Ag2NiInF7 (Imma): calculated and measured properties

Net moment
- calculated, PBE+U: 0 μB/atom
- calculated, r²SCAN: 0 μB/atom
- calculated, r2SCAN+U: 0 μB/atom
- experiment: 0.00255 μB (saturation moment per atom, spontaneous moment, extrapolated to 0 K, magnetisation)